crystal, space group, method, remark, energy relative to the composition-weighted average of AgCl and NaCl in their Fm-3m forms [meV/atom]
AgNaCl2, P4/mmm, r²SCAN, doubtful: it includes the strain energy of another functional's geometry, -2.282